DFT results

triclinic Zr4TiZn7 (P-1)
functional: r²SCAN
plasma frequency: 1.82 eV
Fermi velocity vF (rms): 1.99 ×10⁵ m/s
bulk resistivity × electron mean free path: 33.2 ×10⁻¹⁶ Ω m²
lowest free-carrier plasma energy: 1.57 eV
ωp,max: 2.03 eV
resistivity × MFP along the best axis: 28.0 ×10⁻¹⁶ Ω m²

orthorhombic CuPdPt2O6 (Cmmm)
functional: HSE06
computed Eg^dir: 1.74 eV

monoclinic LaAlO3 (lanthanum aluminate) (C2/c)
functional: r2SCAN shifted to the HSE06 gap
energy at which direct absorption first reaches 1 per micrometre: 6.37 eV
computed onset–gap separation (E_onset − E_gap): 0.19 eV
energy at which direct absorption first reaches 10 per micrometre: 6.63 eV
absorption coefficient at 589 nm from direct transitions: 0.00 per μm
ideal solar cell efficiency for a 0.5 μm thick absorber with direct absorption only: 0.0 %

tetragonal Ca8AuSb5 (I-4)
functional: r2SCAN+rVV10
C16: -0.5 GPa

orthorhombic SrInSnBi (Pmmm)
functional: r2SCAN+rVV10
L*: 90
a*: 0.00
CIE b*: 1
C*: 1

orthorhombic Sr4PdGa3 (Pmm2)
functional: r²SCAN
imaginary part of the dielectric constant due to interband transitions at 0.5 eV: 53
imaginary part of the dielectric constant due to interband transitions at 0.75 eV: 40
imaginary part of the dielectric constant due to interband transitions at 1 eV: 22
imaginary part of the dielectric constant due to interband transitions at 1.25 eV: 15
imaginary part of the dielectric constant due to interband transitions at 1.5 eV: 20
imaginary part of the dielectric constant due to interband transitions at 2 eV: 10

monoclinic CaInNbO5 (C2/c)
functional: r²SCAN
Bader partial charge averaged over Ca sites: 1.62 e
Bader partial charge averaged over In sites: 1.91 e
Bader partial charge averaged over Nb sites: 2.93 e
Bader partial charge averaged over O sites: -1.29 e

orthorhombic FePd6Cu5 (Cmmm)
functional: r²SCAN
N(EF): 0.30 per eV per atom